Calculated properties

Task: estimate the HSE06 (partly with r²SCAN force constants) + T-matrix and Boltzmann transport result for the Cl interstitial (Cl_i) in 4H-SiC (P63mc) (4H host, orientation-averaged, 1×10²⁰ defects per cm³ in charge state +1, scattering by free electrons and holes omitted) (remark: the same calculation in r2SCAN missed its lab check on dopants that give free carriers; the defect's scattering is probably a little low).
Answer: phonon thermal conductivity at 200 K 389 W/(m·K), phonon thermal conductivity at 400 K 159 W/(m·K) and phonon thermal conductivity at 600 K 107 W/(m·K)

Q: What does PBEsol (partly with r²SCAN force constants) + T-matrix and Boltzmann transport give for the Ni interstitial (Ni_i) in bixbyite In2O3 (Ia-3) (defect charge +2, spin moment 2 μ_B, concentration 1·10²⁰ cm⁻³, neglecting scattering by free electrons and holes) (remark: the same calculation in r2SCAN missed its lab check on dopants that give free carriers; the defect's scattering is probably a little low; leaves out scattering by the defect's spin or reorientation)?
A: The phonon thermal conductivity at 200 K is 16.3 W/(m·K), the phonon thermal conductivity at 400 K is 7.97 W/(m·K) and the phonon thermal conductivity at 600 K is 5.53 W/(m·K).

Q: What does HSE06 (partly with r²SCAN force constants) + T-matrix and Boltzmann transport give for Zn-site Ag (AgZn) in rhombohedral ZnInGaO4 (R3m) (orientationally averaged, ordered configuration, 1×10²⁰ cm⁻³ defects in the +1 charge state, without scattering by free carriers) (remark: the same calculation in r2SCAN missed its lab check on dopants that give free carriers; the defect's scattering is probably a little low; the real, disordered material conducts heat much less well)?
A: The phonon thermal conductivity at 200 K is 28.6 W/(m·K), the phonon thermal conductivity at 400 K is 13.5 W/(m·K) and the phonon thermal conductivity at 600 K is 8.99 W/(m·K).

Task: estimate the PBEsol (partly with r²SCAN force constants) + T-matrix and Boltzmann transport result for the Mg interstitial (Mg_i) in AlN (neutral defects, 1 × 10²⁰ cm⁻³, directionally averaged) (remark: the same calculation in r2SCAN missed its lab check).
Answer: phonon thermal conductivity at 200 K 150 W/(m·K), phonon thermal conductivity at 400 K 82.1 W/(m·K) and phonon thermal conductivity at 600 K 61.0 W/(m·K)

Q: What does r²SCAN + T-matrix and Boltzmann transport give for Zn-site Au (AuZn) in ZnO (defect charge +1, Au in a relaxed off-site position, scattering by free carriers excluded, 1e20 defects per cm³, mean over crystal directions) (remark: this method missed its lab check on dopants that give free carriers; the defect's scattering is probably a little low; sensitive to a small gap between the defect's levels)?
A: The phonon thermal conductivity at 200 K is 36.5 W/(m·K), the phonon thermal conductivity at 400 K is 20.4 W/(m·K) and the phonon thermal conductivity at 600 K is 13.9 W/(m·K).